| Formula | System | Functional | Remark | Result |
|---|---|---|---|---|
| pristine TiN (100) facet | Si atom (bonded to N and 3 C) of intact adsorbed SiMe3(NMe2), coverage 0.86 per nm² | r2SCAN ΔSCF on r2SCAN+rVV10 geometries | its lab check passed, but had no case like this; the hole is probably overscreened in this small cell | core-level Si 2p3/2 binding energy (from the Fermi level, calibrated to one measured line) 102.58 eV |
| low-density a-InGaZnO$_{4}$ (ρ = 5.53 g/cm³) | In atom (bonded to 6 O; 3.55 Å from the defect) at interstitial H (charge -1; as a hydroxyl; nearest metals Zn at 2.5 Å, Zn at 2.5 Å, In at 2.6 Å, Ga at 2.7 Å and Ga at 2.9 Å) | HSE06 on r2SCAN geometries | such values missed their lab check, which had only other elements; a learned potential made the glass; metals trap two of the electrons, and in HSE06 such forms are almost never as stable as charge +1 | quadrupole coupling C_Q of ¹¹⁵In 235 MHz |
| gaseous SiH2(CO) | name: carbonyldihydridosilicon | B2GP-PLYP-D3(BJ)//ωB97X-D3(BJ) | not checked against measurements | vertical ionization energy 8.87 eV; adiabatic ionization energy 8.33 eV; adiabatic electron affinity 0.49 eV; anion vertical detachment energy 1.24 eV |
| Si$_{2}$H$_{6}$(a) → SiH$_{3}$SiH$_{2}$(a) + H(a) on the Mo(110) surface with a preadsorbed chlorine density of 8.9 atoms/nm² | 1.12 nm² cell | harmonic transition-state theory on RPBE//rev-vdW-DF2 | the layer rearranges into a higher form than its reference, and a lower one may exist; the barrier may be far too high, as the top wasn't joined to the reactant; getting through the layer probably has a higher barrier; no saddle, as the path falls straight to the products | log10 of the reaction probability per collision from the gas (300 °C, if the layer doesn't block it) -19.8 |
| an extra In atom in hydrogenated amorphous carbon (a-C:H) with 36% H | Fermi level at mid-gap | DD-PBE0 on r2SCAN geometries | not checked against measurements; the glass is a bond-switching model; the cell was lower at charge 0, which isn't counted | most stable charge state 1 e |
| Pca2_1 ZrO$_{2}$ (100) slab in vacuum (8 cation layers) | polar axis c, bare | one-shot HSE06 on r2SCAN+rVV10 orbitals and geometries | not checked against measurements | surface energy (mean of both faces) 1.38 J/m²; energy relative to the bulk monoclinic (P21/c) phase 339.2 meV per cation; energy of the crystal that it was cut from relative to the bulk monoclinic (P21/c) phase 62.4 meV per cation |
| uncovered (0001) face of ruthenium | Cl atom (bonded to Si, and to Ru of the surface) of intact adsorbed SiMe3Cl, coverage 0.99 per nm² | r2SCAN ΔSCF on r2SCAN+rVV10 geometries | its lab check passed, but had no case like this; at best metastable, as a reacted form is lower | core-level Cl 2p3/2 binding energy (from the Fermi level, calibrated to one measured line) 199.77 eV |
| hydroxylated (101) surface of α-cristobalite SiO$_{2}$, 4.9 OH nm⁻², all single silanols | reaction O-Zr(C5H5)(NMe2)2* → O-Zr(C5H5)(NMeCH2)* + HNMe2 (hydrogen transfer between ligands; following O-H* + ZrCp(NMe2)3 → O-Zr(C5H5)(NMe2)2* + HNMe2; the grafted Zr is bonded to one O of the surface), 1.63 nm² cell | r2SCAN+rVV10 | - | zero-point correction to the activation barrier -0.14 eV |
| a-SiC:H with 42 at.% H (modeled as Si$_{40}$C$_{44}$H$_{60}$) | reaction Si-C + NH3 → Si-NH2 + H-C of one molecule with one Si-C bond, at one 1.9 Å bond picked as typical, with the attacked Si bonded to 4 C, and the leaving C to 2 H and 2 Si at angles of 106°, 108° and 109° to the bond, in the product | r2SCAN+rVV10 | the glass is a bond-switching model | Bader charge of the attacked Si 2.80 e; Bader charge of the leaving C -0.67 e; Bader charge of the molecule's N -1.58 e; Bader charge of the transferred H -0.01 e |
| reaction in which HF$_{2}$⁻, accompanied by NH$_{4}$⁺, splits the Si–N bond of the silicon nitride model fragment Si(NH$_{2}$)$_{2}$F-NHSiH$_{3}$ in an aqueous medium | 3 further explicit waters, etchant at 1 mol/L, its parts already together, associative path | PBE0-D3(BJ)/SMD//B3LYP-D4 | this method missed its lab check | Gibbs energy of the third intermediate relative to the separated reactants (adduct, 25 °C) -63.2 kJ/mol; Gibbs energy of the fourth transition state relative to the separated reactants (H transfer, 25 °C) -17.6 kJ/mol; Gibbs energy of the fourth intermediate relative to the separated reactants (adduct, 25 °C) -21.8 kJ/mol; Gibbs energy of the fifth transition state relative to the separated reactants (H transfer, 25 °C) -17.9 kJ/mol; Gibbs energy of the fifth intermediate relative to the separated reactants (adduct, 25 °C) -32.1 kJ/mol; Gibbs energy of the sixth transition state relative to the separated reactants (Si-N breaks, 25 °C) -6.7 kJ/mol |
| clean (111) facet of Cu | reaction C5HF6O2* + H2O → Hhfac + OH* at a full inhibitor layer of hexafluoroacetylacetone (enol) (bound by Hhfac → C5HO2F6* + ½ H2; 2.7 per nm²), 1.48 nm² cell | r2SCAN+rVV10 | - | Bader charge of the reacting H atom at the transition state 0.64 e |
| Si(001)-2×1 surface without adsorbates | band of the Si-H stretch of SiH2 bonded to C and Ge (2 modes per cell) at the reacting site after the step SiH3CH3(g) → SiH2CH3* + H* (at the two atoms of one dimer (bare Si and bare Ge)), 2.4 nm² cell | r2SCAN+rVV10 | the product may have lower forms | harmonic wavenumber of the band's lowest mode 2178 cm-1; harmonic wavenumber of the band's highest mode 2206 cm-1; harmonic wavenumber (as seen by a field normal to the surface) 2206 cm-1; harmonic wavenumber (as seen by a field parallel to the surface) 2184 cm-1 |
| the reaction Mo((CH3)3CN)(N(CH3)2)* → Mo(N(CH3)2)* + (CH3)3CN* on Si-terminated tetragonal MoSi2(112) | - | harmonic transition-state theory on optB88-vdW//rev-vdW-DF2 | the same calculation in rev-vdW-DF2 missed its lab check on barriers; an earlier saddle may be higher; the saddle is mainly another motion than the bond's breaking | log10 of the forward rate constant in s⁻¹ (200 °C) -2.0; log10 of the forward rate constant in s⁻¹ (300 °C) 0.5; log10 of the forward rate constant in s⁻¹ (400 °C) 2.3; log10 of the backward rate constant in s⁻¹ (300 °C, per site at unit coverages) 1.9 |
| amorphous In2O3 | O atom (bonded to 4 In at 2.03 to 2.31 Å), defect-free, quenched sample 2 | r2SCAN with semicore states | such values missed their lab check; a learned potential made the glass | quadrupole coupling C_Q of ¹⁷O 1.98 MHz |
| CsCl-type RhAl(110) with 3.2 O/nm² at its interface with another CsCl-type RhAl(110) | listed from the bottom up, close-packed rows parallel | DFT (r2SCAN) | this method missed its lab check; an idealized interface; the parted faces rebuild | work of separation (at the weakest cut) 3.18 J/m² |
| otherwise uncovered (10$\bar{1}$0) surface of GaN | reaction H* + H* → H2(g) (recombinative desorption) at two top atoms that surface each other across a trough (Ga-H and N-H), 1.32 nm² cell | RPBE//r2SCAN+rVV10 | r2SCAN+rVV10 missed its lab check on barriers | activation barrier 1.35 eV; reverse barrier (from the adsorbed products) 0.19 eV; overall barrier (largest rise from any state to a later one, desorption included) 1.35 eV |
| HfCl4 adsorbed on fluorinated α-Al2O3(0001), with 5.1 terminal F and 5.1 bridging F per nm² | coverage 0.73 per nm², intact | r2SCAN+rVV10 | - | shortest bond from adsorbate Cl to surface Al 2.23 Å; shortest bond from adsorbate Hf to surface F 2.12 Å; largest change in Hf-Cl bond length on adsorption 0.337 Å |
| bare Co(0001) | reaction Ru(dmbd)(CO)3 → Ru(dmbd)(CO)2* + CO* (Ru(dmbd)(CO)3 = tricarbonyl(2,3-dimethylbutadiene)ruthenium), 0.84 nm² cell | r2SCAN+rVV10 | - | Bader charge of the reacting Co atom at the transition state 0.04 e; Bader charge of the reacting Ru atom at the transition state 0.64 e; Bader charge of the reacting C atom at the transition state 0.64 e |
| (001) silicon with HfO$_{2}$ over an interlayer of SiO$_{2}$ | Si atom (bonded to 1 O at 1.64 Å and 3 Si at 2.38 to 2.47 Å; 1.3 Å from the defect's centre; 0.2 Å into the Si from the Si/SiO2 interface at the channel's lower face) at an O vacancy (charge 0; 0.9 Å into the amorphous SiO2 from the Si/SiO2 interface at the channel's lower face) in a stack | r2SCAN ΔSCF on HSE06 geometries | atoms' shifts narrowly missed their lab check; one small model of the interface; the frozen core made Si's shifts 12% too large in test molecules | core-level Si 2p binding-energy shift (relative to the same atom without the defect) -0.52 eV |
| amorphous oxide with a metal composition of In:Ga:Zn = 1:3:6 | O atom (bonded to 4 Zn; 3.30 Å from the defect) at an O vacancy holding one H (charge -1; as H on metal; the missing O was bonded to 1 Ga and 3 Zn; nearest metals Ga at 1.8 Å, Zn at 1.9 Å, Zn at 2.2 Å, Zn at 2.6 Å and Zn at 3.3 Å) | DFT (r2SCAN) | not checked against measurements; a learned potential made the glass; metals trap two of the electrons, and in HSE06 such forms are almost never as stable as charge +1; without the cell's charged background, about 0.2 eV higher per unit of positive charge; with the core hole its sign may differ | initial-state O 1s binding-energy shift (relative to its element's mean in the defect-free film) 0.28 eV; initial-state O 1s binding-energy shift (relative to the same atom without the defect) 0.11 eV |
| isolated slab with 6 metal-atom layers built from bulk P21/c HfO$_{2}$ in the (100) orientation | with 1 × (O replaced by NH) on each face per 27 Å² cell | HSE06 on r2SCAN+rVV10 geometries | not checked against measurements; sensitive to the arrangement of H | magnitude of the difference between its faces' vacuum levels 0.00 eV; change in ionisation energy from the bare film (from the bulk band edge, mean of both faces) -1.64 eV |
| Al$_{2}$O$_{3}$ on (0001) Al$_{0.25}$Ga$_{0.75}$N | O atom (bonded to 3 Al at 1.77 to 1.85 Å; 1.1 Å into the amorphous Al2O3 from the interface at the N face (000-1) of Al0.25Ga0.75N) in a stack | hybrid DFT (HSE06) | one small model of the interface; the glass has partly ordered | intrinsic-atomic-orbital (IAO) charge of O (ground state) -0.87 e |
| van der Waals stack of 4 MoS$_{2}$ layers ordered AbA, BcB, CaC, AbA from the bottom up | sites lettered from the bottom, anions in capitals, doped by two symmetric gates, carriers at 300 K, atoms held fixed, steps are vacuum above minus below, each extrapolated to the plane midway between the outermost atoms | rev-vdW-DF2 with spin-orbit coupling | the same calculation in r2SCAN+rVV10 missed its lab check | electrostatic potential step with 3×10¹³ electrons per cm² -33.3 mV |
| the gas-phase dissociative ionization e⁻ + Si3H8 → SiH(SiH3)2⁺ + H + 2 e⁻ | - | B2GP-PLYP-D3(BJ)//ωB97X-D3(BJ) | not checked against measurements | thermochemical threshold energy at 0 K 10.88 eV |
| bare rutile SnO2(110) | surface Sn atom (bonded to 5 O, and to Cl of the adsorbate; 1.5 Å below the adsorbate-free surface's top heavy atom; one of 2 alike) beside the adsorbed product of the step HfCl4 → HfCl3* + Cl*, coverage 0.78 per nm² | HSE06 ΔSCF on r2SCAN+rVV10 geometries | its lab check passed, but had no case like this; the product may have lower forms | core-level Sn 3d5/2 binding-energy shift (relative to the substrate's own line) 0.53 eV |
| tetragonal (P42/nmc) HfO2 with La on 6.25% of the cation sites, Al on 6.25% of the cation sites and compensating vacancies on 3.12% of the O sites | stress-free, one quasi-random Hf28La2Al2O62 cell | r2SCAN+rVV10 | not checked against measurements; the tetragonal cell is distorted, and is tetragonal only on average | mean optical permittivity 4.64 |
| reaction Si2H6* → 2 SiH3* on Si-terminated C54-TiSi2(111) precovered with 3.7 N(CH3)2 per nm² | 1.36 nm² cell | harmonic transition-state theory on r2SCAN+rVV10//rev-vdW-DF2 | the same calculation in rev-vdW-DF2 missed its lab check on clean surfaces' barriers; an adsorbed state may be short-lived; it may split as it lands; the layer rearranges into a higher form than its reference, and a lower one may exist | log10 of the forward rate constant in s⁻¹ (200 °C) 3.1; log10 of the forward rate constant in s⁻¹ (300 °C) 4.4; log10 of the forward rate constant in s⁻¹ (400 °C) 5.3 |
| amorphous Si3N4 with 4.3 NH2 and 4.3 NH per nm² | bis(tert-butylimido)bis(dimethylamido)molybdenum adsorbed on a full inhibitor layer of acetic acid (bound by AcOH + NH2* → C2H3O2* + NH3; 4.3 per nm²), 1.16 nm² cell | optB88-vdW//r2SCAN+rVV10 | not checked against measurements; crowded by its periodic images; one patch of a glass that a learned potential made; the slab has a lower form | molecular adsorption energy (negative if bound) -1.27 eV |
| N dangling bond bonded to two Ga and one Al, close to the interface of Si$_{3}$N$_{4}$ on polar Al$_{0.25}$Ga$_{0.75}$N faces | 1.0 Å into the Al0.25Ga0.75N from interface 2, the N face, (000-1), of Al0.25Ga0.75N against Si3N4 | hybrid DFT (HSE06) | one site in one model; this method missed its lab check | isotropic N-14 hyperfine coupling of the atom with the most spin (charge state 0) 32.4 MHz |
| w-aluminium nitride | interstitial N (N$_{\mathrm{i}}$), charge 0, spin 1/2, about Cs symmetry, nucleus: Al with 4 N at 1.87 to 1.90 Å, 4.44 Å from the atom with the most spin, mean of 2 alike | r2SCAN on HSE06 geometries | - | quadrupole coupling eQVzz/h of ²⁷Al 2.34 MHz; net spin on the atom (in its Voronoi cell) 0.002 electrons |
| clean (110) facet of W | reaction Ru(EtCp)2 → C14H17Ru* + H* (by C-H scission; Ru(EtCp)2 = bis(ethylcyclopentadienyl)ruthenium) at a full inhibitor layer of butanethiol (bound by BuSH → C4H9* + S* + ½ H2; 2.7 per nm²), less one molecule per cell,, 1.48 nm² cell, gas at 10 Pa | transition-state theory on rev-vdW-DF2//r2SCAN+rVV10 | not checked against measurements; with estimated vibrations | Arrhenius activation energy of the reaction from the adsorbed state (250 °C) 1.02 eV; log10 of the rate constant of the reaction from the adsorbed state in s⁻¹ (250 °C) 3.2; log10 of the reaction probability per collision (250 °C) -0.1 |
| [BiF(H₂O)₇]²⁺ = [BiF(OH)(H₂O)₃]⁺ + 3 H₂O + H⁺ (aqueous) | - | ωB97M-V/SMD//B3LYP-D4 with no outer waters and a literature proton hydration energy | this method missed its lab check; the method's mean absolute error on like measurements is 4.1 log units | pKa at 25 °C -3.1; standard Gibbs energy of reaction at 25 °C -17.9 kJ/mol |